Simulation summary

Q: What does r2SCAN+rVV10 give for the band of the symmetric C-H stretch of CH3 bonded to Si (2 modes per cell) at the reacting site after the step O-H* + SiMe3Cl → O-SiMe2Cl* + CH4 on amorphous SiO$_{2}$ surface with 4.1 OH groups per nm² (1.5 nm² cell) (remark: not checked against measurements; one small patch, and a learned potential made the glass; the product may have lower forms)?
A: The infrared intensity (per cell, field normal to the surface) is 0.4 km/mol.

Task: estimate the r2SCAN+rVV10 result for the band of the twist of CH2 bonded to C and N (mixed with the rock of CH3 bonded to C; the lower in wavenumber of 2 such; one mode per cell) at the reacting site after the step O-H* + Hf(NEtMe)4 → O-Hf(NEtMe)3* + HNEtMe on 2×1-reconstructed (100) face of silicon with each row consisting of identically oriented OH–Si–Si–H dimers (1.2 nm² cell) (remark: not checked against measurements; this method's intensities are noisy on Si and Ge, and weak ones by twofold or more; the product may have lower forms).
Answer: infrared intensity (per cell, field normal to the surface) 0.2 km/mol